Simulation summary

DD-PBE0 on HSE06 geometries gives Os on Ti's site in rutile TiO2 [P42/mnm] (charge 0, spin 1, about D2h symmetry, nucleus: O with 3 Ti at 1.90 to 1.99 Å, 5.39 Å from the atom with the most spin, mean of 4 alike) (remark: the sign means little, as η is near 1) a ¹⁷O nuclear quadrupole coupling e²Qq/h of 1.46 MHz. r2SCAN on HSE06 geometries predicts that an Ir-on-Zr substitution (IrZr) in monoclinic zirconia (charge +3, spin 2, about C1 symmetry, nucleus: O with 3 Zr at 2.17 to 2.24 Å, 2.92 Å from the atom with the most spin) has a ¹⁷O nuclear quadrupole coupling e²Qq/h of -11.6 MHz and a local spin population from Voronoi analysis of 0.726 electrons. r2SCAN on HSE06 geometries gives the vacancy-B pair (VO–BSi) in hafnium silicate [I41/amd, #141] (charge +2, spin 1/2, about Cs symmetry, nucleus: O with 1 B at 1.41 Å and 1 Hf at 2.25 Å, with the most spin) a ¹⁷O nuclear quadrupole coupling e²Qq/h of -7.16 MHz and a local spin population from Voronoi analysis of 0.614 electrons. PBEsol on HSE06 geometries predicts that the O-W pair (O_i–W_Hf) in ordered Hf0.5Zr0.5O2 [Pc, #7] (polar orthorhombic phase, Hf and Zr in alternate (001) planes, charge -1, spin 1/2, about C1 symmetry, nucleus: O with 1 W at 2.10 Å, 2 Zr at 2.22 to 2.38 Å and 1 Hf at 2.31 Å, 2.1 Å from the atom with the most spin) (remark: the sign means little, as η is near 1) has a ¹⁷O nuclear quadrupole coupling e²Qq/h of 1.43 MHz. r2SCAN on HSE06 geometries gives the S-In pair (SO–InHf) in monoclinic hafnium oxide (charge 0, spin 1/2, on the O site with 3 Hf at a mean 2.08 Å, about C1 symmetry, nucleus: O with 2 Hf at 2.06 to 2.07 Å, 1 In at 2.34 Å and 1 S at 2.36 Å, 2.36 Å from the atom with the most spin) (remark: this charge is never the stable one) a ¹⁷O nuclear quadrupole coupling e²Qq/h of -4.66 MHz and a local spin population from Voronoi analysis of 0.343 electrons. r2SCAN on HSE06 geometries gives the Na-B pair (NaMg–BMg) in rock-salt magnesium oxide (charge -1, spin 1/2, about Cs symmetry, nucleus: O with 6 Mg at 2.05 to 2.12 Å, 4.2 Å from the atom with the most spin, mean of 2 alike) a ¹⁷O nuclear quadrupole coupling e²Qq/h of -0.26 MHz and a local spin population from Voronoi analysis of 0.003 electrons. r2SCAN on HSE06 geometries gives a Pd-on-Ge substitution (PdGe) in rutile germanium dioxide (charge -1, spin 1/2, about C2h symmetry, nucleus: O with 2 Ge at 1.84 to 1.86 Å and 1 Pd at 1.99 Å, 1.99 Å from the atom with the most spin, mean of 2 alike) a ¹⁷O nuclear quadrupole coupling e²Qq/h of 8.66 MHz and a local spin population from Voronoi analysis of 0.027 electrons. DD-PBE0 on HSE06 geometries gives an Os-on-Al substitution (OsAl) in α-alumina (charge +1, spin 1, about C1 symmetry, nucleus: O with 3 Al at 1.85 to 2.00 Å and 1 Os at 1.99 Å, 1.99 Å from the atom with the most spin) (remark: not fully relaxed; the sign means little, as η is near 1) a ¹⁷O nuclear quadrupole coupling e²Qq/h of 3.95 MHz. PBEsol on HSE06 geometries predicts that the Sn-Ge pair (SnSi–GeSi) in alpha-quartz silica [P3221, #154] (charge -1, spin 1/2, about C1 symmetry, nucleus: O with 1 Ge at 1.71 Å and 1 Sn at 2.08 Å, 2.08 Å from the atom with the most spin) (remark: a lower, rearranged state exists; the sign means little, as η is near 1) has a ¹⁷O nuclear quadrupole coupling e²Qq/h of 5.68 MHz.